Computed values

compound; system; method; aluminum–carboxyl oxygen bond length [Å]; Al–O(hydroxide) bond distance [Å]; shortest Al–OH2 bond length [Å]; maximum Al–O distance to coordinated water [Å]
aqueous [Al(C2H3O2)(OH)(H2O)4]⁺; "octahedral, singlet, ligand bound by 1 carboxyl O; ligand, in any protonation state: acetate"; B3LYP-D4/C-PCM with no outer waters; 1.872; 1.774; 1.935; 1.984